C14H15N5O4 in P-1; r²SCAN+rVV10; distance to the next valence band 0.02 eV
AgAl11O17 in Ama2; r2SCAN meta-GGA; distance to the next valence band 0.00 eV
CsRbGeCl4 in I4mm; r²SCAN+rVV10; distance to the next valence band 2.31 eV
Pr2NdPmN4 in P2/m; r2SCAN meta-GGA; distance to the next valence band 0.00 eV